We ran HSE06 on the (010) face of hafnium molybdenum nitride HfMoN₂ (space group #62) (4.5-Å-thick slab) (remark: doubtful: it includes the strain energy of another functional's geometry) and found that its surface energy is 2.50 J/m².
We ran r2SCAN+D3(BJ) on Nb3CN2 (space group P-6m2) and found that its density of states within about 0.4 eV of the Fermi level is 0.382 states/eV per atom.
We ran PBEsol on Br_Sn in alpha-Sn (1 of 32 replaced) and found that its substitution energy is 0.57 eV.
When the (10-10) face of V₂W intermetallic (space group #194) (8.5-Å-thick slab) is calculated with LDA (remark: doubtful: it includes the strain energy of another functional's geometry), the surface energy is 3.33 J/m².